DFT results

1. hexagonal Ta6CoSn2 in P-62m: r2SCAN per-atom electron population of the occupied Ta(5d) states 4.1, band center ε_5d − EF of occupied Ta states -2.32 eV, per-atom electron population of the occupied Co(3d) states 7.8, band center ε_3d − EF of occupied Co states -2.62 eV, per-atom electron population of the occupied Sn(5s) states 1.2, band center ε_5s − EF of occupied Sn states -8.78 eV
2. monoclinic Na2LaAcS4 in P2/m: HSE06 calculated direct band gap 3.48 eV, calculated band-gap energy (incl. SOC) 3.41 eV, calculated minimum direct band gap with spin-orbit coupling 3.46 eV